First-principles data

La4CoRu3Si4 in #115 by r2SCAN meta-GGA => formation energy from the elements -0.78 eV per atom
Tl3NbO4 in Imm2 by r2SCAN meta-GGA => formation energy from the elements -1.72 eV per atom
Sc6Co2Pd in #71 by r2SCAN meta-GGA => formation energy from the elements -0.31 eV per atom
ordered Ta0.2Nb0.8Ir in #123 by r2SCAN meta-GGA => formation energy from the elements -0.60 eV per atom
MnAs2Se4 in #12 by r2SCAN+rVV10 => formation energy from the elements -0.34 eV per atom
Y2MnRu5B2 in #127 by r2SCAN meta-GGA => formation energy from the elements -0.40 eV per atom
Y2Cu4AuGa3 in #115 by r2SCAN meta-GGA => formation energy from the elements -0.44 eV per atom
Pb8Y6OF32 in #148 by r2SCAN meta-GGA => formation energy from the elements -3.49 eV per atom
RbGa7 in #166 by r2SCAN meta-GGA => formation energy from the elements -0.15 eV per atom
NbNiP2 in #194 by r2SCAN meta-GGA => formation energy from the elements -0.81 eV per atom
Rb2Na4Co2O5 in P42/mnm by r2SCAN+U => formation energy from the elements -1.40 eV per atom
CrPd12Sn3 in #123 by r2SCAN meta-GGA => formation energy from the elements -0.40 eV per atom
K3HgPb4 in #59 by r2SCAN meta-GGA => formation energy from the elements -0.29 eV per atom
TlGeIBr2 in #8 by r2SCAN+rVV10 => formation energy from the elements -0.61 eV per atom
Sc2Au2Al in #127 by r2SCAN meta-GGA => formation energy from the elements -0.76 eV per atom
CoNi14Ga in Amm2 by r2SCAN meta-GGA => formation energy from the elements -0.03 eV per atom
Th2OsBr2 in #166 by r2SCAN+rVV10 => formation energy from the elements -1.25 eV per atom
PaU2O8 in Pmma by r2SCAN meta-GGA => formation energy from the elements -3.54 eV per atom
NiGe4 in #139 by r2SCAN meta-GGA => formation energy from the elements 0.09 eV per atom
Cu3ZnCo4O12 in Im-3 by r2SCAN+U => formation energy from the elements -0.94 eV per atom
Sb2XeF12 in #4 by r2SCAN+rVV10 => formation energy from the elements -2.11 eV per atom
Ba6Pt3Bi in #11 by r2SCAN meta-GGA => formation energy from the elements -0.86 eV per atom
AgB3O5 in #33 by r2SCAN meta-GGA => formation energy from the elements -2.19 eV per atom
Cs3Pb2P7O21 in P-1 by r2SCAN meta-GGA => formation energy from the elements -2.31 eV per atom
PaO(AsO4) in #15 by r2SCAN meta-GGA => formation energy from the elements -2.59 eV per atom
MnIn6Cl8 in #148 by r2SCAN+U+rVV10 => formation energy from the elements -1.07 eV per atom
Ag2PtBr6 in #148 by r2SCAN+rVV10 => formation energy from the elements -0.41 eV per atom [experimental value: Ag2PtBr6 (phase not stated): formation enthalpy = -398 kJ/mol (single crystal, 298 K)]
Ti2NbGe in #123 by r2SCAN meta-GGA => formation energy from the elements -0.41 eV per atom
Ba5Sr2Au2 in #164 by r2SCAN meta-GGA => formation energy from the elements -0.35 eV per atom
RhAsS4 in #12 by r2SCAN+rVV10 => formation energy from the elements -0.36 eV per atom
Rb2YPuO4 in #10 by r2SCAN meta-GGA => formation energy from the elements -2.81 eV per atom
GdUTe4 in Imm2 by r2SCAN+rVV10 => formation energy from the elements -1.23 eV per atom